Within HSE06 on r2SCAN+rVV10 geometries, perovskite BaTiO3 with 2 In for Ti and 1 O vacancy in 8 formula units (lowest arrangement found, stress-free, space group P1) (remark: not checked against measurements) is found to have a calculated VBM–CBM gap of 4.03 eV.
wurtzite Al0.67Sc0.33N with Y on 16.7% of the cation sites ((0001) film at +3% biaxial strain, one quasi-random Al24Sc16Y8N48 cell, lowest unconstrained path found for polarization reversal in 48 formula units) was studied in HSE06 on r2SCAN+rVV10 geometries, where its calculated VBM–CBM gap (at the transition state) equals 2.80 eV.
Ho-doped antipolar orthorhombic Pbca ZrO2 with 12.5% Ho on the cation sites and 3.12% charge-compensating O vacancies on the O sites (stress-free, one quasi-random Zr28Ho4O62 cell) was studied in DFT-LDA (remark: not checked against measurements; 4f levels left out), where its calculated VBM–CBM gap (counting any defect levels) equals 3.69 eV.
Within GGA-PBEsol, polar orthorhombic (Pca21) HfO2 with La on 6.25% of the cation sites and compensating vacancies on 1.56% of the O sites (clamped to the polar phase's (111) plane at -1% biaxial strain, in its own lowest orientation, one quasi-random Hf30La2O63 cell) (remark: not checked against measurements) is found to have a calculated VBM–CBM gap (counting any defect levels) of 3.50 eV.